HSE06 + SOC run on In0.8125Ga0.1875As0.75P0.25/InAs0.5625P0.4375 on InAs0.25P0.75(001) finished: electron barrier from the first layer into the second = 0.0634 eV, hole barrier from the first layer into the second = 0.0387 eV, calculated first layer's gap = 0.653 eV, calculated second layer's gap = 0.756 eV
a dielectric-dependent hybrid + SOC run on junction between SrSnO3 and KTaO3 on LaAl0.25Sc0.75O3(001) (remark: this method failed a lab check: barrier for electrons) finished: electron barrier from the first layer into the second = -0.324 eV
HSE06 + SOC run on junction between GaAs and Zn0.5Mg0.5S0.875Se0.125 on GaAs(110) (remark: this method failed a lab check: barrier for electrons) finished: electron barrier from the first layer into the second = 0.295 eV
HSE06 + SOC run on junction between Ga0.625In0.375As and Al0.5625In0.4375As on Ga0.625In0.375As(001) finished: electron barrier from the first layer into the second = 0.569 eV, hole barrier from the first layer into the second = 0.296 eV, calculated first layer's gap = 0.743 eV, calculated second layer's gap = 1.61 eV
HSE06 + SOC run on Ge/Si0.15625Ge0.84375 on Ge(110) finished: electron barrier from the first layer into the second = -0.0404 eV, hole barrier from the first layer into the second = 0.109 eV, calculated first layer's gap = 0.716 eV, calculated second layer's gap = 0.785 eV
HSE06 + SOC run on junction between Ga0.8125In0.1875Sb and In0.25Al0.75As0.125Sb0.875 on InAs0.875Sb0.125(001) finished: electron barrier from the first layer into the second = 0.632 eV, hole barrier from the first layer into the second = 0.391 eV, calculated first layer's gap = 0.404 eV, calculated second layer's gap = 1.43 eV
HSE06 + SOC run on junction between AlP0.75As0.25 and AlP0.375As0.625 on AlP0.375As0.625(001) finished: electron barrier from the first layer into the second = 0.190 eV, hole barrier from the first layer into the second = -0.144 eV, calculated first layer's gap = 1.98 eV, calculated second layer's gap = 2.03 eV
HSE06 + SOC run on junction between Ga0.5In0.5P and In0.5Al0.25Ga0.25As0.625P0.375 on In0.5Al0.25Ga0.25As0.625P0.375(001) finished: electron barrier from the first layer into the second = -0.135 eV, hole barrier from the first layer into the second = -0.0501 eV, calculated first layer's gap = 1.62 eV, calculated second layer's gap = 1.43 eV
a dielectric-dependent hybrid + SOC run on junction between KTaO3 and AgNbO3 on SrTiO3(001) (remark: this method failed a lab check: barrier for electrons) finished: electron barrier from the first layer into the second = -0.572 eV
HSE06 + SOC run on junction between GaSb and In0.125Ga0.875As0.3125Sb0.6875 on In0.125Ga0.875As0.3125Sb0.6875(001) finished: electron barrier from the first layer into the second = -0.381 eV, hole barrier from the first layer into the second = 0.169 eV, calculated first layer's gap = 0.666 eV, calculated second layer's gap = 0.453 eV
HSE06 + SOC run on junction between GaN and In0.3125Al0.1875Ga0.5N on GaN(10−10) finished: electron barrier from the first layer into the second = -0.560 eV, calculated first layer's gap = 3.22 eV, calculated second layer's gap = 2.47 eV
a dielectric-dependent hybrid + SOC run on junction between β-Ga2O3 and β-Al1.25In0.25Ga0.5O3 on β-Al1.25In0.25Ga0.5O3(001) finished: electron barrier from the first layer into the second = 0.650 eV, calculated first layer's gap = 5.15 eV, calculated second layer's gap = 6.00 eV
HSE06 + SOC run on junction between InAs and Ga0.4375Al0.5625Sb on InAs(110) finished: electron barrier from the first layer into the second = 1.29 eV, hole barrier from the first layer into the second = -0.428 eV, calculated first layer's gap = 0.300 eV, calculated second layer's gap = 1.16 eV
HSE06 + SOC run on junction between GaSb and Ga0.9375Al0.0625Sb on Al0.625Ga0.375Sb(001) finished: electron barrier from the first layer into the second = 0.0193 eV, hole barrier from the first layer into the second = 0.0355 eV, calculated first layer's gap = 0.518 eV, calculated second layer's gap = 0.573 eV
HSE06 + SOC run on GaP/Al0.4375Ga0.5625P on Al0.5Ga0.5P(001) finished: electron barrier from the first layer into the second = -0.225 eV, hole barrier from the first layer into the second = 0.273 eV, calculated first layer's gap = 2.18 eV, calculated second layer's gap = 2.23 eV
HSE06 + SOC run on junction between Ga0.6875In0.3125P and AlAs on AlAs(001) finished: electron barrier from the first layer into the second = -0.0997 eV, hole barrier from the first layer into the second = 0.168 eV, calculated first layer's gap = 1.92 eV, calculated second layer's gap = 1.99 eV
HSE06 + SOC run on junction between Ga0.9375In0.0625P and Ga0.625In0.375P on In0.125Ga0.875P(001) finished: electron barrier from the first layer into the second = 0.00456 eV, hole barrier from the first layer into the second = -0.0929 eV, calculated first layer's gap = 2.14 eV, calculated second layer's gap = 2.05 eV
HSE06 + SOC run on GaP/In0.3125Ga0.6875P on Al0.625Ga0.375P(001) finished: electron barrier from the first layer into the second = -0.0324 eV, hole barrier from the first layer into the second = -0.126 eV, calculated first layer's gap = 2.17 eV, calculated second layer's gap = 2.01 eV
HSE06 + SOC run on junction between Al0.1875In0.8125Sb and Al0.375In0.625Sb on Al0.375In0.625Sb(110) finished: electron barrier from the first layer into the second = 0.155 eV, hole barrier from the first layer into the second = 0.136 eV, calculated first layer's gap = 0.463 eV, calculated second layer's gap = 0.753 eV
a dielectric-dependent hybrid + SOC run on junction between Pb0.5Ba0.5HfO3 and LaScO3 on BaSnO3(001) (remark: this method failed a lab check: barrier for electrons) finished: electron barrier from the first layer into the second = 1.15 eV
HSE06 + SOC run on junction between Ge and Ge0.0625Si0.9375 on Ge(001) finished: electron barrier from the first layer into the second = -0.726 eV, hole barrier from the first layer into the second = 0.479 eV, calculated first layer's gap = 0.716 eV, calculated second layer's gap = 0.468 eV
HSE06 + SOC run on junction between Ga0.375Al0.625As and Al0.25Ga0.75As0.375P0.625 on GaAs(001) finished: electron barrier from the first layer into the second = -0.136 eV, hole barrier from the first layer into the second = -0.0427 eV, calculated first layer's gap = 1.95 eV, calculated second layer's gap = 1.78 eV
HSE06 + SOC run on junction between Si and Ge0.40625Si0.59375 on Si0.25Ge0.75(001) finished: electron barrier from the first layer into the second = 0.340 eV, hole barrier from the first layer into the second = -0.195 eV, calculated first layer's gap = 0.627 eV, calculated second layer's gap = 0.772 eV
HSE06 + SOC run on junction between Ga0.4375In0.5625As and In0.25Al0.4375Ga0.3125As0.8125P0.1875 on In0.375Al0.625As(001) finished: electron barrier from the first layer into the second = 0.627 eV, hole barrier from the first layer into the second = 0.309 eV, calculated first layer's gap = 0.625 eV, calculated second layer's gap = 1.56 eV